First-principles data

| Compound | Method | Remark | TS Mo···H distance (bond cleavage) [Å] | Magnitude of the imaginary vibrational wavenumber at the saddle point, slab kept rigid [cm⁻¹] | Transition-state net Bader charge of the adsorbate [e] | Zero-point energy contribution to the forward activation barrier [eV] |
|---|---|---|---|---|---|---|
| reaction MoHCp2* → MoCp2* + H* on Si-terminated hexagonal MoSi2(10-11) | rev-vdW-DF2 | the surface itself rearranges | 2.37 | 887 | -1.20 | -0.06 |